Computed values

* Ta2GaC MAX phase in P63/mmc, Y substituting for Ta, 1 in 16: DFT-HSE06 DOS within ~0.4 eV of E$_F$ 0.281 states/eV per atom
* LuSbI6 in C2: DFT (LDA) hole effective mass (harmonic mean over directions) 1.071 m₀
* Mg2C3 in C2/m, (100) surface, 18.6 Å film: DFT (LDA) electron affinity χ 3.5 eV
* tetragonal VGeSb in P4/nmm, tetragonal, (100)-oriented surface, 3.6-Å-thick slab: DFT-PBEsol mean nearest-neighbour distance 2.591 angstrom, distance between the top and bottom atomic planes of the slab 1.894 angstrom, smallest interatomic separation 2.508 angstrom